At the HSE06 level, a substitutional Al dopant adjacent to a substitutional Sn dopant in diamond (carbon) (charge 0, spin 1/2, about Cs symmetry, nucleus: C with 4 C at 1.52 to 1.55 Å, 4.19 Å from the atom with the most spin) shows a principal ¹³C hyperfine value (smallest in size) of 12.9 MHz, a principal ¹³C hyperfine value (middle in size) of 13.3 MHz, a principal ¹³C hyperfine value (largest in size) of 16.6 MHz and a core-polarization part of the isotropic ¹³C hyperfine coupling of -0.50 MHz.
At the HSE06 level, S on Si's site in 4H-SiC in P63mc (4H polytype, charge -1, spin 1/2, on the quasi-cubic site of Si, about Cs symmetry, nucleus: C with 1 S at 1.87 Å and 3 Si at 1.88 Å, 3.27 Å from the atom with the most spin) (remark: rough, as it's sensitive to the k-mesh) shows a principal ¹³C hyperfine value (smallest in size) of 47.3 MHz, a principal ¹³C hyperfine value (middle in size) of 47.3 MHz, a principal ¹³C hyperfine value (largest in size) of 85.2 MHz and a core-polarization part of the isotropic ¹³C hyperfine coupling of -13.7 MHz.